Calculated properties

At the DFT-PBEsol level, Zr3NbSi4 in Pm shows an electrical resistivity at 300 K of 30.9 micro-ohm cm.
At the DFT-PBEsol level, RhAu2Sc3 in #123 shows an electrical resistivity at 300 K of 21.5 micro-ohm cm.
At the DFT-PBEsol level, Ti4PdInC2 in P-6m2 shows an electrical resistivity at 300 K of 51.2 micro-ohm cm.
According to DFT-r2SCAN, Y2Ir2Ag in Immm has an electrical resistivity at 300 K of 28.1 micro-ohm cm.
At the DFT-PBEsol level, AgAuSn in F-43m shows an electrical resistivity at 300 K of 19.3 micro-ohm cm.
At the DFT-PBEsol level, GaPtMg2Sr in #107 shows an electrical resistivity at 300 K of 15.0 micro-ohm cm.
At the DFT-r2SCAN level, CaPd2P2 in P4/mmm shows an electrical resistivity at 300 K of 22.4 micro-ohm cm.
At the DFT-r2SCAN level, MoW5 in #164 shows an electrical resistivity at 300 K of 5.1 micro-ohm cm.
At the DFT-r2SCAN level, TiSi4TaC6 in #156 (+1.2% (10-10) biaxial strain) (remark: doubtful) shows an electrical resistivity at 300 K of 180.9 micro-ohm cm.
According to DFT-r2SCAN, NiPdGe in #129 (uniaxially strained by -0.5% along [001]) has an electrical resistivity at 300 K of 11.5 micro-ohm cm.
According to DFT-r2SCAN, Ti2W3Ta2 in #166 has an electrical resistivity at 300 K of 33.8 micro-ohm cm.
At the DFT-r2SCAN level, AuCuLa2 in #38 shows an electrical resistivity at 300 K of 37.5 micro-ohm cm.